First-principles data

With r2SCAN+D3(BJ)-ATM, we obtain for Mg5ZnGaAl3O12 (Cm) (remark: doubtful: it includes the strain energy of another functional's geometry) an energy of mixing from Zn6GaAl3O12 and Mg6GaAl3O12 in the Cm structure of -0.204 meV/atom.